Simulation summary

1. SrSnTeO$_6$ [P312, #149]: DFT-HSE06 birefringence at 193 nm on HSE06's bands 0.090, refractive index at 193 nm on HSE06's bands 2.06
2. CuZn2InSe4 [I-42m]: full matrix elements in PBEsol, on HSE06's bands electron mobility from full matrix elements 1800 cm²/(V s)
3. Lu$_2$UO$_6$ [Immm, #71]: DFT-HSE06 formation energy -3.55 eV per atom
4. SrCaMnO$_4$ [I4mm, #107]: r²SCAN+U density 4.81 g/cm³, energy above competing phases 18 meV/atom